Simulation summary

layered hexagonal (held flat) AlN with Ca on 16.7% of the cation sites and Si on 16.7% of the cation sites, clamped to the wurtzite phase's (0001) plane at -1% biaxial strain, one quasi-random Al32Ca8Si8N48 cell
functional: LDA
remark: not checked against measurements
energy relative to the wurtzite film: 509.9 meV per formula unit

(Ca, Zr) co-doped layered hexagonal AlN with 8.33% Ca and 8.33% Zr on the cation sites, layers held flat, in-plane lattice fixed to that of wurtzite (0001) at +1% biaxial strain, one Al$_{40}$Ca$_4$Zr$_4$N$_{48}$ special quasirandom structure
functional: r²SCAN+rVV10
remark: not checked against measurements
energy relative to the wurtzite film: 297.3 meV per formula unit